PBEsol on r²SCAN geometries gives interstitially incorporated Ni in amorphous CaMgSi$_{2}$O$_{6}$ (ε$_{F}$ = E$_{g}$/2, referenced to the VBM) (remark: not checked against measurements; a learned potential made the glass) an equilibrium charge state of 1 e.
HSE06 on r²SCAN geometries predicts that interstitial O at the 30° Shockley partial in Si (Fd-3m) (Burgers vector 1/6⟨112⟩, line along ⟨110⟩, glide plane (111), core structure: glide set, with its core atoms paired along the line, one defect per 15.4 Å of line) (remark: not checked against measurements) has a lowest-formation-energy charge state in the dislocation core, E$_{F}$ at midgap of 0.00 e and a thermodynamically stable defect charge state in bulk, midgap Fermi level of 0.00 e.
HSE06 on r²SCAN geometries predicts that C_As substitutional defect in the As core of a 60° full dislocation in cubic AsGa (F$\bar{4}$3m) (Burgers vector 1/2⟨110⟩, line along ⟨110⟩, glide plane (111), core structure: glide set, with a 5/7 ring and a single period, one defect per 16.0 Å of line) (remark: not checked against measurements) has a lowest-formation-energy charge state in the dislocation core, E$_{F}$ at midgap of -1 e and a thermodynamically stable defect charge state in bulk, midgap Fermi level of -1 e.
DD-PBE0 on r²SCAN geometries predicts that an extra Ga atom in H-free amorphous silicon oxycarbide with 9% C (ε$_{F}$ = E$_{g}$/2, referenced to the VBM) (remark: not checked against measurements; the glass is a bond-switching model) has an equilibrium charge state of 1 e.
r²SCAN predicts that interstitially incorporated Ag in amorphous SiO$_{2}$ (ε$_{F}$ = E$_{g}$/2, referenced to the VBM) (remark: not checked against measurements; a learned potential made the glass) has an equilibrium charge state of 1 e.
DD-PBE0 on r²SCAN geometries gives an interstitial Y atom in OSG (SiCOH) with two methyl groups per three Si atoms (ε$_{F}$ = E$_{g}$/2, referenced to the VBM) (remark: not checked against measurements; the glass is a bond-switching model; a higher charge may be more stable) an equilibrium charge state of 1 e.
DD-PBE0 on r²SCAN geometries predicts that an added ruthenium atom in amorphous SiO$_{2}$ with OH/Si = 1/6 (ε$_{F}$ = E$_{g}$/2, referenced to the VBM) (remark: not checked against measurements; the glass is a bond-switching model; this method may prefer other sites) has an equilibrium charge state of 1 e.
PBEsol on r²SCAN geometries predicts that interstitially incorporated Ir in amorphous Al$_{2}$O$_{3}$ (ε$_{F}$ = E$_{g}$/2, referenced to the VBM) (remark: not checked against measurements; a learned potential made the glass) has an equilibrium charge state of 1 e.
r²SCAN predicts that an extra In atom in amorphous InGaZnO4 (Fermi level at mid-gap) (remark: not checked against measurements; a learned potential made the glass) has an equilibrium charge state of 3 e.
HSE06 on r²SCAN geometries predicts that an extra Mo atom in amorphous SiO2 (Fermi level at mid-gap) (remark: not checked against measurements; a learned potential made the glass) has an equilibrium charge state of 1 e.
PBEsol on r²SCAN geometries gives an added Cu atom in a-SiCN:H (H content 21 at.%) (ε$_{F}$ = E$_{g}$/2, referenced to the VBM) (remark: not checked against measurements; the glass is a bond-switching model; charge or spin leaves the guest in some cells; the guest binds to a flaw of the glass in some cells) an equilibrium charge state of 0.00 e.
HSE06 on r²SCAN geometries predicts that an interstitial Au solute atom in amorphous Si:H with c_H = 10 at.% (ε$_{F}$ = E$_{g}$/2, referenced to the VBM) (remark: not checked against measurements; a learned potential made the glass; no lower charge was tried) has an equilibrium charge state of -1 e.
r²SCAN gives interstitially incorporated Cu in amorphous GeS$_{2}$ (ε$_{F}$ = E$_{g}$/2, referenced to the VBM) (remark: not checked against measurements; a learned potential made the glass; no lower charge was tried; the guest binds to a flaw of the glass in some cells) an equilibrium charge state of -1 e.
PBEsol on r²SCAN geometries predicts that one extra Sr atom in 7% F fluorosilicate glass (SiOF) (ε$_{F}$ = E$_{g}$/2, referenced to the VBM) (remark: not checked against measurements; the glass is a bond-switching model) has an equilibrium charge state of 2 e.